Calculated properties

According to r2SCAN, LaB3O6 (C2/c) has an energy offset between the first and second valence bands of 0.12 eV. According to r2SCAN+rVV10, SrGa2Te4 (I4/m) has an energy offset between the first and second valence bands of 0.15 eV. At the r2SCAN+rVV10 level, Cs2AuBr7 (I4/mmm) shows a shortest Au–Br bond length of 2.46 Å, a first-neighbor distance r(Br–Br) of 2.55 Å and a shortest Cs–Br bond length of 4.00 Å. In experiments on K2Sn2S5 (C2/c), the density is 3.33 g/cm³ (monoclinic, X-ray). According to r2SCAN+rVV10, K2Sn2S5 (C2/c) has a modulus of rigidity (G) of 16.8 GPa, an E of 42.7 GPa, a Poisson's ratio (μ) of 0.27, a mass density of 3.36 g/cc, a bulk modulus of elasticity of 29.6 GPa and an AU of 0.61. According to r2SCAN, Cs2Li2CeO4 (C2/m) has an n-type DOS effective mass of 17 m_0, a conduction band effective density of states Nc at room temperature of 1.8e+21 per cm³, a splitting between the lowest and second-lowest conduction bands of 0.16 eV, a mh* of 4.4 m_0, a density of states effective mass of holes of 7.9 m_0 and a VB effective density of states at room temperature of 5.5e+20 per cm³. According to r2SCAN with spin–orbit coupling, La3Ni8Rh (R-3m) has a Rh orbital moment for magnetization along the c axis of 0.004 Bohr magnetons and a m_orb(Rh) for M ∥ a of 0.001 Bohr magnetons. According to r2SCAN, NaLiInF5 (C2/c) has a formation energy of -2.9 eV/atom. At the r2SCAN level, NbNi6Cu (P-6m2) shows an abs. cross section per particle volume (small sphere in water, 400–700 nm) of 10 μm²/μm³ and an abs. cross section per particle volume (small sphere in water, 700–1350 nm) of 3.5 μm²/μm³.